MnTiTe₂ [No. 53] | r2SCAN+rVV10 | maximum local magnetic moment 3.73 Bohr magnetons | magnetization 0.00 T | magnitude of the spin polarization at the Fermi level 0.00 % | E(lowest non-FM order) − E(FM) -5 meV per magnetic atom